Calculations on cubic BN (F-43m) with Be on 6.25% of the B sites (5.3×10²¹ cm⁻³) (periodic array of neutral dopants, at the undoped r2SCAN lattice, no spin-orbit coupling) with LAK on r²SCAN geometries (remark: not checked against measurements) yield a hole Fermi energy (E_v − E_F) with the acceptors replaced by host atoms and their holes compensated by jellium of 0.511 eV.
With LAK on r²SCAN+rVV10 geometries, we obtain for 2H-phase MoTe2 (P63/mmc) with 1% Sb-for-Te substitution (dopant concentration 2.6×10²⁰ cm⁻³) (layered bulk, periodic dopants (q = 0), undoped r2SCAN+rVV10 cell, w/o SOC) (remark: not checked against measurements; the sampled k-points may miss some valleys) a hole Fermi energy (E_v − E_F) with the acceptors replaced by host atoms and their holes compensated by jellium of 0.081 eV.